Computed values

bare NiAl (110) substrate, surface Al atom (bonded to 6 Ni and 2 Al, and to N of the adsorbate; 0.3 Å above the adsorbate-free surface's top heavy atom; one of 2 alike) beside intact adsorbed SiMe2(NMe2)2, surface coverage 1.08 nm⁻² by PBEsol ΔSCF on r²SCAN+rVV10 geometries (remark: its lab check passed, but had no case like this) -> core-level Al 2p3/2 binding-energy shift (relative to the substrate's own line) 0.28 eV
hydroxylated α-Al₂O₃(0001) surface with 15.3 bridging OH groups per nm², Al atom (in AlClHO; bonded to O and Cl, and to 3 O of the surface) of the adsorbed product of the step O-AlCl2* + H2O → O-AlCl(OH)* + HCl (earlier: AlCl3 monomer binds at O-H and loses Cl as HCl), surface coverage 0.73 nm⁻² by HSE06 ΔSCF on r²SCAN+rVV10 geometries (remark: not checked against measurements; the product may have lower forms) -> core-level Al 2p3/2 binding-energy shift (relative to Al bonded to 3 Cl in gaseous AlCl3) -4.48 eV
bare AlN(10-10), surface Al atom (bonded to 3 N, and to O of the adsorbate; 0.1 Å above the adsorbate-free surface's top heavy atom) beside reacted iPrOH (split into C3H7O (on Al) and H (on N)), coverage 1.08 per nm² by HSE06 ΔSCF on r²SCAN+rVV10 geometries (remark: its lab check passed, but had no case like this; other products may be lower) -> core-level Al 2p3/2 binding-energy shift (relative to the substrate's own line) 0.37 eV
bare RuAl (110) substrate, surface Al atom (bonded to 6 Ru and 4 Al, and to C of the adsorbate; level with the adsorbate-free surface's top heavy atom) beside intact adsorbed CH3, surface coverage 1.00 nm⁻² by PBEsol ΔSCF on r²SCAN+rVV10 geometries (remark: its lab check passed, but had no case like this) -> core-level Al 2p3/2 binding-energy shift (relative to the substrate's own line) 0.50 eV
F-terminated amorphous SiO₂ (4.1 F nm⁻²), Al atom (in C2H6Al; bonded to 2 C, and to O and F of the surface) of reacted AlMe3 (split into C2H6Al (on F and O) and CH3 (on Si)), surface coverage 0.69 nm⁻² by PBEsol ΔSCF on r²SCAN+rVV10 geometries (remark: not checked against measurements; one small patch, and a learned potential made the glass; the surface is metastable, as it has a lower form; other products may be lower) -> core-level Al 2p3/2 binding-energy shift (relative to Al bonded to 3 C in gaseous AlMe3) 0.42 eV